Computed values

Task: estimate the r2SCAN+rVV10 with HSE06 band edges result for P63/m Si3N4(11-20) on P42/mnm MgF2(110).
Answer: valence offset (film less substrate) 2.14 eV and conduction offset (film less substrate) -1.70 eV

Task: estimate the r2SCAN+rVV10 with HSE06 band edges result for Pnnm CaBr2(110) on Pmn21 Cu2CdSiS4(110).
Answer: valence offset (film less substrate) -2.02 eV and conduction offset (film less substrate) 1.51 eV

Q: What does r2SCAN+rVV10 with HSE06 band edges give for Fd-3m ZnGa2O4(110) on P-4m2 AlInAs2(112) [zincblende (110)]?
A: The valence offset (film less substrate) is -3.06 eV and the conduction offset (film less substrate) is -0.04 eV.

Q: What does r2SCAN+rVV10 with HSE06 band edges give for F-43m BN(110) on Pnma Bi2S3(100)?
A: The valence offset (film less substrate) is -1.14 eV.

Task: estimate the r2SCAN+rVV10 with HSE06 band edges result for xenon(110) covered by palladium diselenide (001).
Answer: valence offset (film less substrate) 2.95 eV

Q: What does r2SCAN+rVV10 with HSE06 band edges give for P42/mcm AgTaF6(001) on P21/c TaON(100)?
A: The valence offset (film less substrate) is -1.32 eV and the conduction offset (film less substrate) is 0.80 eV.

Q: What does r2SCAN+rVV10 with HSE06 band edges give for Ca3SnO(110) covered by hexagonal cadmium selenide (11-20)?
A: The valence offset (film less substrate) is -1.95 eV and the conduction offset (film less substrate) is -0.73 eV.

Task: estimate the r2SCAN+rVV10 with HSE06 band edges result for hafnium disulfide (0001) covered by SrZn2As2(0001).
Answer: valence offset (film less substrate) 1.57 eV and conduction offset (film less substrate) 0.82 eV

Q: What does r2SCAN+rVV10 give for germanium(110) covered by zinc tin phosphide (110) (remark: not checked against measurements)?
A: The valence offset (film less substrate) is -0.76 eV and the conduction offset (film less substrate) is 0.16 eV.

Task: estimate the DFT-HSE06 result for silver aluminum telluride (101) covered by silver gallium telluride (101), lattice match 2 (remark: not checked against measurements).
Answer: valence offset (film less substrate) 0.23 eV and conduction offset (film less substrate) -0.67 eV

Q: What does r2SCAN+rVV10 with HSE06 band edges give for BST50(100) [perovskite (110)] covered by cubic lanthanum oxide (110)?
A: The valence offset (film less substrate) is -0.16 eV and the conduction offset (film less substrate) is 1.45 eV.

Task: estimate the r2SCAN+rVV10 with HSE06 band edges result for beryllium sulfide (110) covered by gallium phosphide (110).
Answer: valence offset (film less substrate) 1.52 eV and conduction offset (film less substrate) -0.35 eV